* CaYScTiO₆ (Pc, monoclinic): HSE06 hybrid DFT calculated energy gap 4.83 eV
* CsK₃LaBi₃S₈ (R32, rhombohedral): r2SCAN meta-GGA cell volume per atom 29.3 A^3/atom
* ordered BeSe₀.₇₅S₀.₂₅ (Pmn2₁, orthorhombic), As_{Se}: the study of a defect (r²SCAN, against HSE06's band edges, with one trapped carrier's self-interaction removed) E_f(defect) at EF = (EV + EC)/2 for the most favorable chemical potentials 0.21 eV
* Li₂B₅C₂N₃ (C222₁, orthorhombic): HSE06 hybrid DFT calculated energy gap 2.90 eV
* Zr₃WN₆ (Ia3̄, cubic), (332) slab: r2SCAN meta-GGA surface energy γ 1.33 J/m2
* Li₄MgZr₃N₆ (Cm, monoclinic): r2SCAN meta-GGA cell volume per atom 10.9 A^3/atom
* MnTa₃O₆ (Immm, orthorhombic): r2SCAN meta-GGA maximum atomic magnetic moment μ_max 4.26 μ_B, Js 0.00 T, modulus of the electron spin polarization P(EF) 0.00 %, energetic preference for ferromagnetism over the lowest-lying alternative ordering -11 meV per magnetic atom
* Ni₅Ta₃O₁₂ (R3̄, rhombohedral): r2SCAN meta-GGA density 8.00 g/cm³, energy relative to the most stable decomposition products 100 meV per atom, cohesive energy per atom 6.13 eV/atom, total density of states (TDOS) at EF 0.31 per eV per atom
* Rb₂NbO₃ (C2/m, monoclinic): r2SCAN meta-GGA enthalpy of formation -2.16 eV/atom
* C40 TiSi2 (P6222): r2SCAN meta-GGA density 4.12 g/cm³, energy relative to the most stable decomposition products 38 meV per atom, cohesive energy per atom 5.18 eV/atom, total density of states (TDOS) at EF 0.39 per eV per atom; vs observed: TiSi2 (C54, Fddd): density = 4.126 g/cm³ (X-ray)
* MoB₂O₆ (Pmn2₁, orthorhombic): HSE06 hybrid DFT net magnetic moment μ 0.00 μB per atom
* CaRu₂B₂ (Fddd, orthorhombic), (101) slab: r2SCAN meta-GGA workfunction 3.39 eV